Al self-diffusion along the Σ5 (210)[001] symmetric tilt grain boundary in fcc Al by RPBE (remark: the same calculation in r2SCAN missed its lab check; may depend on the cell's width) → Al self-interstitial Em ∥ [1-20] 0.55 eV